| Compound | Symmetry | System | Functional | Remark | Result |
|---|---|---|---|---|---|
| Pd2Al3 | P-3m1, No. 164 | chemical (antisite) disorder, LRO parameter 0.00, ordered = 1, random = 0 | LDA on PBEsol geometries | the lattice partly rebuilt itself on relaxing; a cell changed shape, which a film might not allow; not fully relaxed | density of states at the Fermi level 0.29 states/(eV atom); E − E_perfect per atom 0.236 eV atom⁻¹ |
| CoSi2 | Fm-3m, No. 225 | free-standing (111) nanofilm (thickness 1.74 nm), atomic layers: 17, termination: Si on both faces, as-cut spacing to next Si layer: 1.53 Å | DFT (r2SCAN) | - | density of states at the Fermi level 0.321 states/(eV atom) |
| Ir | Fm-3m, No. 225 | freestanding [110]-oriented nanowire, 1.24 nm in diameter,, 23 atoms per unit cell | RPBE on rescaled r2SCAN geometries | functionals differ widely on its moments; its moments gain little, and may vanish with more k-points | density of states at the Fermi level 1.49 states/(eV atom) |
| Cu | Fm-3m, No. 225 | aluminum atoms randomly occupying copper lattice sites, concentration of 5.8 per 100 host sites | r2SCAN on PBEsol geometries | - | density of states at the Fermi level 0.27 states/(eV atom) |
| Al3Zr | Pm-3m, No. 221 | randomly located aluminum vacancy defects (V_Al), concentration 8% on the aluminum sublattice, 5.8 per 100 sites overall | DFT (PBEsol) | - | density of states at the Fermi level 0.31 states/(eV atom) |
| TiSi2 | Fddd | free-standing 1.7 nm thick (001) film, with a the shortest axis and c the longest, 8 atomic layers | RPBE on rescaled r2SCAN geometries | - | density of states at the Fermi level 0.514 states/(eV atom) |
| OsAl | Pm-3m, No. 221 | chemical (antisite) disorder, LRO parameter 0.75, ordered = 1, random = 0 | LDA on PBEsol geometries | run without spin, though such a defect may be magnetic | density of states at the Fermi level 0.57 states/(eV atom); E − E_perfect per atom 0.114 eV atom⁻¹ |
| VSi2 | P6_222, No. 180 | free-standing (10-10) nanofilm (thickness 0.74 nm), atomic layers: 11, termination: Si on both faces, as-cut spacing to next Si layer: 0.64 Å | RPBE on rescaled r2SCAN geometries | - | density of states at the Fermi level 0.577 states/(eV atom) |
| Pt | Fm-3m, No. 225 | free-standing (100) nanofilm (thickness 0.39 nm), 2 monolayers | RPBE on rescaled PBEsol geometries | - | density of states at the Fermi level 2.29 states/(eV atom) |
| Rh | Fm-3m, No. 225 | N atoms dispersed at random in the lattice interstices, concentration of 5.8 per 100 host sites | r2SCAN on PBEsol geometries | - | density of states at the Fermi level 1.3 states/(eV atom) |
| TiC | Fm-3m | randomly placed N atoms on C sites, 12.0 per 100 lattice sites, or 24% of the C sites | r2SCAN on PBEsol geometries | - | density of states at the Fermi level 0.20 states/(eV atom) |
| amorphous Cu80P20 | - | melt-quenched | LDA on PBEsol geometries | a learned potential made the glass | density of states at the Fermi level 0.28 states/(eV atom) |
| NbSi2 | P6222 | randomly placed Si atoms on Nb sites, 12.2 per 100 lattice sites, or 37% of the Nb sites | LDA on PBEsol geometries | the lattice partly rebuilt itself on relaxing | density of states at the Fermi level 0.34 states/(eV atom) |
| NiSi | Pnma, No. 62 | C atoms dispersed at random in the lattice interstices, 3.1 for every 100 sites of the host lattice, starting from the site picked by a density functional theory search | LDA on PBEsol geometries | the interstitials may not be on their most stable site | density of states at the Fermi level 0.29 states/(eV atom) |
| NiAl | Pm-3m, No. 221 | N atoms dispersed at random in the lattice interstices, concentration of 2.8 per 100 host sites | LDA on PBEsol geometries | - | density of states at the Fermi level 0.37 states/(eV atom) |
| RhAl | Pm-3m | free-standing 1.46 nm diameter [100] nanowire, 38 atoms per repeat, as Al19Rh19 | RPBE on rescaled r2SCAN geometries | - | density of states at the Fermi level 0.269 states/(eV atom) |